According to DFT (PBE), LiNbO2 [P63/mmc] (+2% biaxial strain in the (0001) plane) has an effective mass of electrons of 1.56 m₀.
At the DFT (PBE) level, MgAg2 [Cmcm] shows an average DOS within approximately ±0.2 eV of the Fermi level of 0.332 states/eV per atom and a ΔE (vs. C2/m phase) of -49.45 meV per atom.
At the DFT (r2SCAN) level, WReO6 [P4/mmm] (initial symmetry Pmm2) (remark: doubtful: it includes the strain energy of another functional's geometry) shows a formation energy of -2.02 eV/atom.
At the DFT (PBE) level, CdZn2Se3 [P3m1] (+1.5% strain along the [11-20] axis, no transverse cell relaxation) shows a computed energy gap of 0.67 eV.